Simulation summary

Al1 Ge1 O3 (space group P-31m); DFT-r2SCAN; κph,a (300 K, r2SCAN BTE): 50.64 W m⁻¹ K⁻¹; lattice contribution to the thermal conductivity along b at 300 K (Boltzmann transport, r2SCAN meta-GGA): 50.64 W m⁻¹ K⁻¹; phonon thermal conductivity along the c axis at 300 K from r2SCAN Boltzmann transport calculations: 33.17 W m⁻¹ K⁻¹; phonon mean free path at 50% cumulative lattice thermal conductivity at 300 K (BTE, r2SCAN): 208.8 nm; directionally averaged lattice thermal conductivity κl at 300 K for a monoisotopic composition (Peierls–Boltzmann equation, r2SCAN): 46.49 W m⁻¹ K⁻¹; proportion of heat-carrying phonon scattering due to four-phonon interactions in an r2SCAN BTE calculation at 300 K: 1.6 %
Ge5 Mn12 (space group R32); r2SCAN, for the best-conducting or the mean polarisation (remark: above a zero of ε1 at 4.60 eV that is too damped to count); lowest plasmon energy ħω_p (highest-conductivity or averaged polarization): 17.41 eV
AgZn2GaS4 (space group I-4); DFT-r2SCAN; net magnetization: 0.00 μ_B/atom
Ca1 F4 Zn1 (space group I4₁/a); HSEsol; ΔHf: -3.31 eV atom⁻¹
Bi1 Mo1 O4 (space group P2₁/c); DFT-r2SCAN; net magnetization: 0.17 μ_B/atom
double perovskite Ba₂MnMoO₆, element: Mn; PBEsol+U+V (U and V by linear response); largest atomic magnetic moment from PBEsol+U+V: 4.24 Bohr magnetons
rock-salt tantalum nitride; G0W0 from r2SCAN; excited-electron lifetime at 2 eV from one-shot GW: 5.7 fs; inelastic mean free path (IMFP) of 2 eV electrons from G₀W₀: 3.9 nm; inelastic mean free path (IMFP) of 5 eV electrons from G₀W₀: 1.4 nm; hot-hole lifetime at 2 eV (G0W0): 7.5 fs; hole λ_inel (2 eV, G₀W₀): 8.5 nm
Zn2GaO2N (space group Cmc21); r2SCANh; ion-clamped dielectric constant: 4.33; lowest optical phonon frequency at Γ: 85 cm-1; highest Γ-point phonon frequency including LO–TO splitting: 725 cm-1